First-principles data

Crystal  Case  Theory  Remark  Result
B in the Σ = 5 (210) symmetric tilt boundary of fcc Rh, tilt axis [001]  interstitial dopant, areal concentration 3.1×10¹⁸ m⁻²  r²SCAN + Landauer transport  this method missed its lab check on pure metals' clean boundaries; may not be converged  impurity-induced excess boundary resistance (resistance × area) 0.037 fΩ m²; specific resistance 0.346 fΩ m²; mean reflection coefficient for electrons 44.9 %; area-normalized Landauer conductance 1.297 ×10¹⁵ S/m²
Si substituting for Co at the Σ9 (221)[1-10] symmetric tilt grain boundary in fluorite CoSi2  0.79 solutes per nm² of boundary  PBEsol + Landauer transport  the same calculation in r2SCAN missed its lab check on pure metals' clean boundaries; may not be converged  impurity-induced excess boundary resistance (resistance × area) -0.12 fΩ m²; specific resistance 1.77 fΩ m²; mean reflection coefficient for electrons 59.2 %; area-normalized Landauer conductance 0.3342 ×10¹⁵ S/m²
Ru solute at the Σ5 (310)[001] STGB in bcc Mo  dopant on Mo site, 6.37 dopant atoms/nm²  PBEsol + Landauer transport  the same calculation in r2SCAN missed its lab check on pure metals' clean boundaries; may not be converged  impurity-induced excess boundary resistance (resistance × area) 0.096 fΩ m²; specific resistance 0.734 fΩ m²; mean reflection coefficient for electrons 48.1 %; area-normalized Landauer conductance 0.6558 ×10¹⁵ S/m²
Cl on the Al site at the Σ3 (111)[1-10] symmetric tilt grain boundary of CsCl-type NiAl  areal solute density 3.52 atoms/nm²  LAK + Landauer transport  the same calculation in r2SCAN missed its lab check on pure metals' clean boundaries; the solute changed the boundary's structure; may not be converged  impurity-induced excess boundary resistance (resistance × area) 0.552 fΩ m²; specific resistance 1.27 fΩ m²; mean reflection coefficient for electrons 57.8 %; area-normalized Landauer conductance 0.4551 ×10¹⁵ S/m²
C-doped Σ9 (221)[1-10] symmetric tilt grain boundary in fcc Ir  interstitial dopant, areal concentration 4.51×10¹⁸ m⁻²  r²SCAN + Landauer transport  this method missed its lab check on pure metals' clean boundaries; may not be converged  impurity-induced excess boundary resistance (resistance × area) 0.116 fΩ m²; specific resistance 0.751 fΩ m²; mean reflection coefficient for electrons 59.5 %; area-normalized Landauer conductance 0.7923 ×10¹⁵ S/m²
Si substituting for Al at the Σ3 (112)[1-10] symmetric tilt grain boundary in CsCl-type RuAl  4.59 solute atoms per nm²  PBEsol + Landauer transport  the same calculation in r2SCAN missed its lab check on pure metals' clean boundaries; the solute hardly binds there; the solute's site lies off the boundary plane; may not be converged  impurity-induced excess boundary resistance (resistance × area) 0.076 fΩ m²; specific resistance 0.698 fΩ m²; mean reflection coefficient for electrons 48.8 %; area-normalized Landauer conductance 0.6998 ×10¹⁵ S/m²
Al substituting for Sc at the Σ5 (310)[001] symmetric tilt grain boundary in L12 Al3Sc  1.89 solute atoms per nm²  PBEsol + Landauer transport  the same calculation in r2SCAN missed its lab check on pure metals' clean boundaries; may not be converged  impurity-induced excess boundary resistance (resistance × area) -0.16 fΩ m²; specific resistance 1.60 fΩ m²; mean reflection coefficient for electrons 48.2 %; area-normalized Landauer conductance 0.3011 ×10¹⁵ S/m²
Zn-substituted (112)[1-10] STGB (Mo site) of C11b MoSi2  2.44 solutes per nm² of boundary  r²SCAN + Landauer transport  this method missed its lab check on pure metals' clean boundaries; may not be converged; sensitive to the cell, as the crystal has few channels  impurity-induced excess boundary resistance (resistance × area) -7.7 fΩ m²; specific resistance 7.13 fΩ m²; mean reflection coefficient for electrons 48.1 %; area-normalized Landauer conductance 0.06741 ×10¹⁵ S/m²
Ru substituted for Si at the (011) twin boundary in TiSi2 (C54 structure)  0.88 solute atoms per square nanometre, a-axis shortest, c-axis longest  r²SCAN + Landauer transport  this method missed its lab check on pure metals' clean boundaries; may not be converged  impurity-induced excess boundary resistance (resistance × area) 0.325 fΩ m²; specific resistance 1.15 fΩ m²; mean reflection coefficient for electrons 41.3 %; area-normalized Landauer conductance 0.3591 ×10¹⁵ S/m²
interstitial O at the (10 -6 -4 1)/(8 -6 -2 -9) asymmetric grain boundary (70°) of hcp Ru  site no. 1 of 137 in order of increasing energy from a machine-learning potential, 0.99 solutes per nm²  r²SCAN + Landauer transport  this method missed its lab check on pure metals' clean boundaries  impurity-induced excess boundary resistance (resistance × area) 0.020 fΩ m²; specific resistance 0.780 fΩ m²; 1 − T̄ for electrons incident from the (10 -6 -4 1) grain (T̄ = mean transmission probability) 52.3 %; 1 − T̄ for electrons incident from the (8 -6 -2 -9) grain (T̄ = mean transmission probability) 58.0 %; area-normalized Landauer conductance 0.7075 ×10¹⁵ S/m²
P at the Σ11 (113)[1-10] STGB in fcc Cu  dopant on Cu site, 4.72 dopant atoms/nm²  r²SCAN + Landauer transport  this method missed its lab check on pure metals' clean boundaries; may not be converged  impurity-induced excess boundary resistance (resistance × area) 0.394 fΩ m²; specific resistance 0.459 fΩ m²; mean reflection coefficient for electrons 34.2 %; area-normalized Landauer conductance 0.7457 ×10¹⁵ S/m²
Cu substituting for Al at the asymmetric 31° grain boundary (-5 -3 4)/(-3 2 1) in θ-CuAl2  lowest-energy of the configurations sampled, 3.63 antisite atoms nm⁻²  r²SCAN + Landauer transport  this method missed its lab check on pure metals' clean boundaries; includes any change in the boundary's own structure  impurity-induced excess boundary resistance (resistance × area) 0.124 fΩ m²